## Ge3As4 (space group P-43m, #215)
PBE results
G_Hill: 28.18 GPa
VRH Young's modulus: 70.63 GPa
elastic stiffness coefficient c11: 77.55 GPa
elastic stiffness coefficient c12: 32.81 GPa
elastic stiffness coefficient c44: 32.88 GPa

## cubic Li3Bi (space group Fm-3m)
PW91 results
G_Hill: 23.43 GPa
VRH Young's modulus: 55.37 GPa
elastic stiffness coefficient c11: 41.74 GPa
elastic stiffness coefficient c12: 22.63 GPa
elastic stiffness coefficient c44: 42.03 GPa

## Li4Au2InSn (space group R3m, #160)
MACE-MPA-0 (machine-learned potential) results
G_Hill: 23.52 GPa
VRH Young's modulus: 61.81 GPa
elastic stiffness coefficient c11: 101.7 GPa
elastic stiffness coefficient c12: 37.35 GPa
elastic stiffness coefficient c13: 26.51 GPa
elastic stiffness coefficient c33: 113.9 GPa

## B2NP (space group P-6m2, #187)
LDA results
G_Hill: 52.42 GPa
VRH Young's modulus: 133.3 GPa
elastic stiffness coefficient c11: 483.6 GPa
elastic stiffness coefficient c12: 223.1 GPa
elastic stiffness coefficient c13: 4.26 GPa